First-principles data

crystal; space group; case; functional; remark; result
ZrZn6; Fm-3m; -; hybrid DFT (HSE06); doubtful: it includes the strain energy of another functional's geometry; formation energy 0.05 eV atom⁻¹
Na3CrH6; R-3; -; DFT (PBEsol); -; lowest q = 0 optical phonon frequency ν_opt (minus sign if imaginary) 52.92 cm^-1
Pb4SiGe3; P3m1; -; optB88-vdW; -; mean atomic volume 33.4 Å³/atom
TiFe2Ga; Fm-3m; -; MACE-MPA-0 (machine-learned potential); -; formation energy -0.37 eV atom⁻¹
CdIn2SiAs4; I-42m; -; PET-OMAD-S (machine-learned potential); -; "elastic constant C44 35.90 GPa; Poisson's ratio (Voigt–Reuss–Hill average) 0.297; vL (polycrystal) 4.189 km/s; transverse acoustic velocity vT in polycrystalline form 2.252 km/s; θD^el 252.9 K"
Pb3CdSe4; C2/m; -; DFT (r2SCAN); -; formation energy -0.67 eV atom⁻¹
ordered Rb0.5Cs0.5Br; R-3m; -; DFT (r2SCAN); without LO-TO splitting; highest phonon wavenumber at q = 0 (without LO–TO splitting) 85 cm^-1
ScZnAlO4; R3m; under uniaxial strain of +2.4% in the [0001] direction; DFT (PBEsol); -; mean atomic volume 10.9 Å³/atom
Ti2WAl5; Pmmm; -; DFT (r2SCAN); -; mean atomic volume 15.5 Å³/atom
Co2HfSi2; I4/mmm; -1% equibiaxial strain in (110); HISS; -; calculated band gap 0.00 eV
BaAu2Ga; R-3m; -; DFT (r2SCAN); doubtful; "unscreened plasma frequency along c 2.122 eV; ρ × λ parallel to the c axis 68.66 10⁻¹⁶ Ω m²"
ZrV4W; F-43m; -; DFT (r2SCAN); -; lowest q = 0 optical phonon frequency ν_opt (minus sign if imaginary) 148.9 cm^-1